beta-MoGe2 in I4/mmm, +3% shear strain between [001] and [100] by r²SCAN → calculated band gap 0.00 eV [experiment: unstrained MoGe2 (phase not stated): band gap = 0 eV (metallic, no gap)]
ordered Zn0.5Cd0.5Se0.25Te0.75 in Amm2 by PET-MAD-S 1.6 (machine-learned potential) → shear modulus (Hill average) 18.39 GPa, Young's modulus (Hill average) 48.44 GPa, Poisson's ratio (Hill average) 0.317, longitudinal speed of sound in a polycrystal 3.493 km/s, transverse speed of sound in a polycrystal 1.808 km/s, elastic Debye temperature 193.6 K
Zn2Mg3Ca3 in P-62m by HSE (remark: doubtful: it includes the strain energy of another functional's geometry) → formation energy -0.10 eV per atom
Zn2PbO4 in Cmmm by SevenNet-0 (machine-learned potential) → volume 13.2 Å³ per atom
L12 Au3Pd in Pm-3m by r²SCAN → electron-phonon coupling constant λ 0.133, electrons' mean free path at 300 K 37.08 nm
Zn3Sc in P6_3/mmc by SCAN+rVV10 → density of states within about 0.2 eV of the Fermi level 0.434 states/eV per atom
Cd3PbSe2Te2 in Amm2 by HSE → calculated smallest direct gap 2.047 eV
Cu3TlS2 in C2/m by HISS → calculated band gap 1.46 eV
Cd3Zn2Sn in P4/mmm by r²SCAN → volume 20.4 Å³ per atom
PtIrSr2C2 in Pmmm by HISS → volume 19.8 Å³ per atom
TiW4NbC6 in P-6m2 by r²SCAN → calculated band gap 0.00 eV
Ga2SeTeS in Cc by r2SCAN+D4 → hole mass (harmonic mean over directions) 0.913 m_e